* In-Ga-Zn oxide (amorphous, 3:1:1 metal atomic ratio), O atom (bonded to 3 In; 3.82 Å from the defect) at an O vacancy holding one H (charge +1; as H on metal; the missing O was bonded to 2 In and 1 Zn; nearest metals In at 1.8 Å, Zn at 1.9 Å, In at 2.1 Å, In at 3.3 Å and Zn at 3.4 Å): LAK on r2SCAN geometries (remark: such values missed their lab check; a learned potential made the glass; includes a lasting rearrangement of the glass) quadrupole coupling C_Q of ¹⁷O -3.79 MHz
* bare Si(100), with buckled dimers (p(2×2)), reaction Si3H8 → SiH(SiH3)2* + H*, 1.18 nm² cell: optB88-vdW//r2SCAN+rVV10 (remark: not checked against measurements) reaction energy (from the separated reactants to the adsorbed products) -2.36 eV